Task: estimate the DD-r2SCANH with spin-orbit coupling result for AgAlO2 (P63/mmc).
Answer: bandgap difference (lowest direct − fundamental, DD-r2SCANH) 1.22 eV

Q: What does r2SCAN give for tetragonal Co2N (P-4m2, no. 115)?
A: The modulus of elasticity in shear is 83 GPa and the Young's modulus is 218 GPa.